Simulation summary

crystal & symmetry & case & functional & remark & result \\
\hline
tetragonal Hg$_2$Mg$_2$Se$_3$Te & P$\bar{4}$m2 & -1.6% (100) biaxial strain & HSE06 & without LO-TO splitting & ω$_{max}$(Γ) 295 cm^-1 \\
trigonal Nb$_3$Co$_2$Cu & P$\bar{3}$m1 & +2% axial strain in the [11$\bar{2}$0] direction & r2SCAN & - & lowest zone-center optical phonon frequency (negative if imaginary) 107.2 cm^-1 \\